Computed values

GaN(0001) with 0.75 ML OH and 0.25 ML H2O together capping every top Ga atom, F atom (in C5HF6O2, which has no bond to the surface; bonded to C; one of 6 alike) of reacted hexafluoroacetylacetone (enol) (split into C5HF6O2 (with no bond to the surface) and H (on O)), coverage 0.95 per nm² by r²SCAN on r²SCAN+rVV10 geometries (remark: the slab has an unscreened polarization field; the surface is metastable, as it has a lower form; other products may be lower) => ground-state q_Bader(F) -0.66 e, final-state Bader charge of F, including the core-hole charge 0.07 e, Bader electrons gained by the adsorbate upon core-hole creation (overestimates the charge transfer) 0.06, spread of the F 1s initial-state shifts across like atoms (highest minus lowest) 0.13 eV